Simulation summary

According to ωB97M-V/C-PCM//B3LYP-D4 with no outer waters and a literature proton hydration energy, the reaction [CrO₂(OH)₂] + Cl⁻ + H⁺ ⇌ [CrO₂Cl(OH)] + H₂O in aqueous solution (remark: not checked against measurements, and ωB97M-V/SMD's mean absolute error on binding constants is 8.1 log units) has a base-10 logarithm of the equilibrium constant at 25 °C of -2.5.

According to ωB97M(2)//PBE0-D3(BJ), the gas-phase reaction HfCl3(OMe) → HfCl3 + OMe (remark: not checked against measurements) has a bond dissociation enthalpy at 298 K of 515.4 kJ mol⁻¹.

According to r²SCAN on r²SCAN+rVV10 geometries, the reaction Si-N + H2 → Si-H + H-N of one molecule with one Si-N bond in SiN:H (amorphous, H content 20 at.%, model Si₄₄N₆₂H₂₆) (one representative bond, d(Si–N) = 1.8 Å, forming ∠Si–N–Si = 113° and 140°, attacked Si bound to 4 N, leaving N to 3 Si) (remark: the same calculation in r2SCAN+rVV10 missed its lab check on reaction energies; the glass is a bond-switching model) has a reaction energy ΔE referenced to the isolated molecule and the bare glass, negative if favorable of 1.36 eV.

According to ωB97M-V/SMD//B3LYP-D4, the Si–N bond-breaking reaction between HF₂⁻ and a cluster mimicking silicon nitride (Si(NH₂)₂F-NHSiH₃) under aqueous conditions (4 added explicit waters, c(etchant) = 1 mol/L, along the associative path) (remark: this method missed its lab check) has a ΔG_PC relative to isolated reactants (T = 25 °C) of -56.1 kJ mol⁻¹.

According to r²SCAN+rVV10 on rev-vdW-DF2 geometries, single Rh atom on free-standing ML 1H-NbS₂ with one empty S column (remark: not checked against measurements; noisy, as this method makes the sheet falsely magnetic) has a permeation barrier across the sheet, referenced to the landing site of 1.69 eV.

According to DFT (r2SCAN), an In atom (bonded to 6 O at 2.12 to 2.39 Å) in amorphous 10:1:1 indium-gallium-zinc oxide (no defects, quench #1) (remark: such values missed their lab check, which had only other elements; a learned potential made the glass) has a C_Q(¹¹⁵In) of -196 MHz and a η_Q of 0.31.

At the rev-vdW-DF2 level, SiI₃ on the Si-terminated C49-TiSi₂(021) surface (a < c < b) (remark: this method missed its lab check; the surface itself rearranges; an adsorbate has partly split; some starts fell apart, so it may be short-lived) shows a ΔE_form with HI, SiH₄ and H₂ gases as the energy reference of -3.37 eV.

At the ωB97M-V//ωB97X-D3(BJ) level, the gas-phase dissociative electron attachment e⁻ + Ir(Me-amd)(C2H4)2 → Ir(C2H4)2 + Me-amd⁻ (Me-amd: N,N'-dimethylacetamidinato) (remark: not checked against measurements) shows a minimum energy thermochemically required for the reaction at 0 K of 1.73 eV.